{"formula": "Co3Ni5Sn4", "sg": "P3m1", "xc": "SevenNet-l3i5 (machine-learned potential)", "remark": "without LO-TO splitting", "top zone-centre optical mode [cm-1]": 238}
{"formula": "CoAgAu5", "sg": "R3m", "xc": "SevenNet-0 (machine-learned potential)", "remark": "without LO-TO splitting", "top zone-centre optical mode [cm-1]": 213}
{"formula": "RhAgPtNiAl4", "sg": "Pmmm", "xc": "PET-OMat-S (machine-learned potential)", "remark": "without LO-TO splitting", "top zone-centre optical mode [cm-1]": 360}
{"formula": "V₂RhPd", "sg": "P4/mmm", "xc": "PBEsol", "remark": "without LO-TO splitting", "top zone-centre optical mode [cm-1]": 296}
{"formula": "Ge2ZrSnO6", "sg": "P4/mmm", "xc": "PBEsol", "remark": "without LO-TO splitting", "top zone-centre optical mode [cm-1]": 811}
{"formula": "Ta4VFe", "sg": "C2/m", "xc": "PBEsol", "remark": "without LO-TO splitting", "top zone-centre optical mode [cm-1]": 264}
{"formula": "HfSiSe", "sg": "P4/nmm", "case": "+1% biaxial strain in the (100) plane", "xc": "PBEsol", "remark": "without LO-TO splitting", "top zone-centre optical mode [cm-1]": 328}
{"formula": "YAu₃Si₂", "sg": "P6/mmm", "xc": "PET-OMat-S (machine-learned potential)", "remark": "without LO-TO splitting", "top zone-centre optical mode [cm-1]": 281}